1. gas-phase dissociation ZnMe(iPr)⁺ → ZnMe + iPr⁺: ωB97M-V//ωB97X-D3(BJ) (remark: not checked against measurements; unsure, as CCSD(T) disagrees) ΔE_diss(0 K) 1.85 eV
2. monoclinic ZrO2 in P21/c, Co on Zr's site: DD-RSH-CAM (remark: this method missed its lab check on levels) spectral width of the emission at T = 300 K (e⁻ capture, initial q = -1) 0.75 eV
3. aqueous [TiOF(OH)3]²⁻, square pyramidal, singlet: B3LYP-D4/C-PCM with 12 explicit outer waters average first-shell Ti–F distance 1.952 Å, average Ti–O distance to the oxo ligands 1.687 Å, average titanium–hydroxide bond distance 1.974 Å, number of hydrogen bonds donated to outer-sphere water molecules 2, hydrogen-bond number NHB (donor: outer waters, acceptor: solute) 8
4. amorphous In-Ga-Zn-O (In:Ga:Zn = 1:4:1), O atom (neighbours Ga at 1.86 Å (which has 5 O), Ga at 2.05 Å (5 O), In at 2.13 Å (5 O); 1.92 Å from the defect) at an O vacancy (charge +2; the missing O was bonded to 3 Ga; nearest metals Ga at 1.8 Å, Ga at 2.1 Å, Ga at 2.3 Å, In at 2.8 Å and Ga at 3.3 Å): HSE06 on r²SCAN geometries (remark: such values missed their lab check; a learned potential made the glass; includes a lasting rearrangement of the glass) ¹⁷O C_Q 4.82 MHz, electric-field-gradient (EFG) asymmetry η 0.65